First-principles data

According to r2SCAN meta-GGA, HfMnAu4 (space group P4/mmm) (at 8 GPa) has a density of states within about 0.2 eV of the Fermi level of 0.345 states/eV per atom, a spin polarisation near the Fermi level of 14.46 % and a largest spin moment on one atom of 4.247 μB.